## amorphous SiO2 with 4.1 OH per nm², etch step (*O)2SiF2 + CF4(g) → (*O)SiF3 + *OCF3 (CF4 breaking the Si-O back bond; once the site has reacted with 1 HF), at the Si that starts bonded to F at 1.57, F at 1.58, O at 1.60 and O at 1.61 Å, whose 1.61 Å bond breaks, 1.45 nm² cell
transition-state theory on HSE06-D3(BJ)//r²SCAN+rVV10 with a ωB97M-V cluster correction results
remark: r2SCAN+rVV10 missed its lab check on barriers; one patch of a glass that a learned potential made; one site of one small amorphous model; the surface is metastable, as it has a lower form
log10 reaction rate (s⁻¹ per free site, from gas, 1 Torr, 25 °C): -47.6
log10 reaction rate (s⁻¹ per free site, from gas, 1 Torr, 250 °C): -26.4
log10 reaction rate (s⁻¹ per free site, from gas, 1 Torr, 600 °C): -15.0
log₁₀ of the surface reaction rate constant k (s⁻¹) from the adsorbed state at 25 °C: -40.0
log₁₀ of the surface reaction rate constant k (s⁻¹) from the adsorbed state at 250 °C: -17.8

## silicon (100)-(2×1) with a single hydrogen on each dimer atom, etch step Cl2(g) → Cl (on a further Si) + Cl (on the site's own Si and its neighbour Si), with the surface's Si-Si (the named bond) parted (the first reaction of Cl2 near the Si-Si dimer bond of (*Si)2(*SiH)SiCl), in-plane supercell area: 1.18 nm2
transition-state theory on rev-vdW-DF2//r²SCAN+rVV10 results
remark: r2SCAN+rVV10 missed its lab check on barriers; another bond may react more easily
log10 of the rate per empty site in s⁻¹ for gas-phase reactant at 1 Torr crossing the barrier at 25 °C: 1.5
log10 of the rate per empty site in s⁻¹ for gas-phase reactant at 1 Torr crossing the barrier at 250 °C: 2.0
log10 of the rate per empty site in s⁻¹ for gas-phase reactant at 1 Torr crossing the barrier at 600 °C: 2.5
log10 k (k in s⁻¹) at 25 °C, starting from the adsorbed state: 7.0
log10 k (k in s⁻¹) at 250 °C, starting from the adsorbed state: 9.2
log10 k (k in s⁻¹) at 600 °C, starting from the adsorbed state: 10.4

## Si0.5Ge0.5(100)-(2×1), with one H on each dimer atom, etch step (*Ge)2GeF2 + HF(g) → (*Ge)GeF3 + *GeH (HF breaking the Ge-Ge back bond; once the site has reacted with 1 HF), 1.22 nm² cell
transition-state theory on r²SCAN+rVV10 results
remark: this method missed its lab check on barriers; one random arrangement of the alloy
log10 of the rate per empty site in s⁻¹ for gas-phase reactant at 1 Torr crossing the barrier at 25 °C: -18.5
log10 of the rate per empty site in s⁻¹ for gas-phase reactant at 1 Torr crossing the barrier at 250 °C: -9.3
log10 of the rate per empty site in s⁻¹ for gas-phase reactant at 1 Torr crossing the barrier at 600 °C: -4.2
log10 k (k in s⁻¹) at 25 °C, starting from the adsorbed state: -16.0
log10 k (k in s⁻¹) at 250 °C, starting from the adsorbed state: -3.7
log10 k (k in s⁻¹) at 600 °C, starting from the adsorbed state: 2.8